DFT (r2SCAN) run on orthorhombic AlGa₃NiY in Cmcm, orthorhombic finished: Fermi-level DOS projected onto Y 4d orbitals (per eV per Y atom) = 0.49, Fermi-level DOS projected onto Ni 3d orbitals (per eV per Ni atom) = 0.30, Fermi-level DOS projected onto Ga 4s orbitals (per eV per Ga atom) = 0.043, Fermi-level DOS projected onto Ga 4p orbitals (per eV per Ga atom) = 0.19, Fermi-level DOS projected onto Al 3p orbitals (per eV per Al atom) = 0.23
DFT (r2SCAN) run on ZrPd2Bi in P4/mmm finished: Fermi-level DOS projected onto Zr 4d orbitals (per eV per Zr atom) = 0.61, Fermi-level DOS projected onto Pd 4d orbitals (per eV per Pd atom) = 0.14, Fermi-level DOS projected onto Bi 6s orbitals (per eV per Bi atom) = 0.029, Fermi-level DOS projected onto Bi 6p orbitals (per eV per Bi atom) = 0.29
r2SCAN+rVV10 run on triclinic TcCl₄F in P1̄, triclinic finished: Fermi-level DOS projected onto Tc 4d orbitals (per eV per Tc atom) = 0.83, Fermi-level DOS projected onto Cl 3p orbitals (per eV per Cl atom) = 0.28, Fermi-level DOS projected onto F 2p orbitals (per eV per F atom) = 0.039
DFT (r2SCAN) run on tetragonal Sn₄Au₃Sr₂Ge in P4̄m2, tetragonal finished: Fermi-level DOS projected onto Sr 4d orbitals (per eV per Sr atom) = 0.25, Fermi-level DOS projected onto Au 5d orbitals (per eV per Au atom) = 0.091, Fermi-level DOS projected onto Sn 5s orbitals (per eV per Sn atom) = 0.053, Fermi-level DOS projected onto Sn 5p orbitals (per eV per Sn atom) = 0.40, Fermi-level DOS projected onto Ge 4s orbitals (per eV per Ge atom) = 0.033, Fermi-level DOS projected onto Ge 4p orbitals (per eV per Ge atom) = 0.21
DFT (r2SCAN) run on Ca4Au3Sn in R-3m finished: Fermi-level DOS projected onto Ca 3d orbitals (per eV per Ca atom) = 0.34, Fermi-level DOS projected onto Au 5d orbitals (per eV per Au atom) = 0.033, Fermi-level DOS projected onto Sn 5s orbitals (per eV per Sn atom) = 0.030, Fermi-level DOS projected onto Sn 5p orbitals (per eV per Sn atom) = 0.18
DFT (r2SCAN) run on monoclinic Al₃Mn₄Sc₂C₃ in C2/c, monoclinic finished: Fermi-level DOS projected onto Sc 3d orbitals (per eV per Sc atom) = 0.43, Fermi-level DOS projected onto Mn 3d orbitals (per eV per Mn atom) = 0.62, Fermi-level DOS projected onto Al 3p orbitals (per eV per Al atom) = 0.14, Fermi-level DOS projected onto C 2p orbitals (per eV per C atom) = 0.12
DFT (r2SCAN) run on orthorhombic In₂Pt₃La in Pnma, orthorhombic finished: Fermi-level DOS projected onto La 5d orbitals (per eV per La atom) = 0.40, Fermi-level DOS projected onto La 4f orbitals (per eV per La atom) = 0.053, Fermi-level DOS projected onto Pt 5d orbitals (per eV per Pt atom) = 0.20, Fermi-level DOS projected onto In 5s orbitals (per eV per In atom) = 0.067, Fermi-level DOS projected onto In 5p orbitals (per eV per In atom) = 0.28
DFT (r2SCAN) run on TaW6Mo in P4/mmm finished: Fermi-level DOS projected onto Ta 5d orbitals (per eV per Ta atom) = 0.26, Fermi-level DOS projected onto W 5d orbitals (per eV per W atom) = 0.28, Fermi-level DOS projected onto Mo 4d orbitals (per eV per Mo atom) = 0.29
DFT (r2SCAN) run on Sr2AuZn3 in Fmmm finished: Fermi-level DOS projected onto Sr 4d orbitals (per eV per Sr atom) = 0.77, Fermi-level DOS projected onto Au 5d orbitals (per eV per Au atom) = 0.047, Fermi-level DOS projected onto Zn 3d orbitals (per eV per Zn atom) = 0.006
DFT (r2SCAN) run on orthorhombic Sn₂Au₂Ag in Immm, orthorhombic finished: Fermi-level DOS projected onto Ag 4d orbitals (per eV per Ag atom) = 0.048, Fermi-level DOS projected onto Au 5d orbitals (per eV per Au atom) = 0.086, Fermi-level DOS projected onto Sn 5s orbitals (per eV per Sn atom) = 0.071, Fermi-level DOS projected onto Sn 5p orbitals (per eV per Sn atom) = 0.56
r2SCAN+rVV10 run on La2FeCo in R3m finished: Fermi-level DOS projected onto La 5d orbitals (per eV per La atom) = 0.75, Fermi-level DOS projected onto La 4f orbitals (per eV per La atom) = 0.054, Fermi-level DOS projected onto Fe 3d orbitals (per eV per Fe atom) = 0.27, Fermi-level DOS projected onto Co 3d orbitals (per eV per Co atom) = 0.27
r2SCAN+rVV10 run on orthorhombic Si₂Se in Cmcm, orthorhombic finished: Fermi-level DOS projected onto Si 3p orbitals (per eV per Si atom) = 0.010, Fermi-level DOS projected onto Se 4p orbitals (per eV per Se atom) = 0.012